Calculated properties

Q: What does LDA give for C20H18N4 (P-1)?
A: The calculated band gap is 1.68 eV.

Q: What does r2SCAN give for La2CoAlO6 (R-3)?
A: The electron band mass is 1.31 m₀.

Task: estimate the LDA result for L12 Fe3Pt.
Answer: total magnetic moment per atom 2.01 μB/atom
Measurements on it find a saturation moment per atom of 2.24 μB (Cu3Au type, 0 K, ordered state).

Task: estimate the PET-MAD-S 1.6+D3(BJ) (machine-learned potential) result for KAu2As (Cmcm).
Answer: B0 29 GPa